DFT results

phonons alone in PBEsol, at 300 K, with spin-orbit coupling run on TlY5Te4 [I4/m] finished: ρph(300 K) with SOC = 42.91 μΩ cm, electron MFP at 300 K, SOC included = 6.3 nm
phonons alone in PBEsol, at 300 K, with spin-orbit coupling run on TaMoSe2S2 [P-6m2] finished: ρph(300 K) with SOC = 163.74 μΩ cm, electron MFP at 300 K, SOC included = 3.4 nm
phonons alone in PBEsol, at 300 K, with spin-orbit coupling run on ScHfN2 [R-3m] finished: ρph(300 K) with SOC = 10.13 μΩ cm, electron MFP at 300 K, SOC included = 10.5 nm
phonons alone in PBEsol, at 300 K, with spin-orbit coupling run on Nb5Ir [Cmmm] finished: ρph(300 K) with SOC = 10.61 μΩ cm, electron MFP at 300 K, SOC included = 10.7 nm
phonons alone in PBEsol, at 300 K, with spin-orbit coupling run on Hf6C [P-3m1] finished: ρph(300 K) with SOC = 42.42 μΩ cm, electron MFP at 300 K, SOC included = 4.5 nm
phonons alone in PBEsol, at 300 K, with spin-orbit coupling run on Ba3Pt7B2 [R-3m] finished: ρph(300 K) with SOC = 31.54 μΩ cm, electron MFP at 300 K, SOC included = 11.1 nm
phonons alone in PBEsol, at 300 K, with spin-orbit coupling run on ZrRu3C [Pm-3m] finished: ρph(300 K) with SOC = 10.35 μΩ cm, electron MFP at 300 K, SOC included = 20.8 nm
phonons alone in PBEsol, at 300 K, with spin-orbit coupling run on TaRhGa [P-62m] finished: ρph(300 K) with SOC = 77.07 μΩ cm, electron MFP at 300 K, SOC included = 3.3 nm